First-principles data

| Formula | Case | Method | Remark | Length of the O–N bond [Å] | Highest harmonic vibrational frequency of the defect atoms (host fixed) [cm⁻¹] | net charge on that O (Bader partitioning) [e] | net charge on that N (Bader partitioning) [e] |
|---|---|---|---|---|---|---|---|
| single N-for-O substitution in an amorphous InGaZnO4 model obtained by cooling at 3 K ps⁻¹ | charge +1, as N bonded to an O, with O bonded to In at 2.20 Å, In at 2.21 Å, Ga at 2.31 Å, and N bonded to Ga at 1.87 Å, Ga at 1.92 Å | DFT-r2SCAN | a learned potential made the glass | 1.543 | 789 | -0.94 | -0.91 |